Formula & Symmetry & Theory & Density [g/cm³] & Mean distance to the nearest neighbour [Å] & Lattice constant a [Å] & Lattice constant c [Å] & Mean distance from Ti to its 6 nearest neighbours [Å] & Mean distance from In to its 6 nearest neighbours [Å] \\
\hline
rhombohedral InTi$_3$O$_6$ & R3, no. 146 & DFT-PBE & 5.184 & 2.020 & 5.252 & 14.26 & 2.071 & 2.239 \\